{"compound": "ZrTiN₂", "space_group": "No. 123", "method": "PET-OMat-S (machine-learned potential)", "volume [Å³ per atom]": 11.0}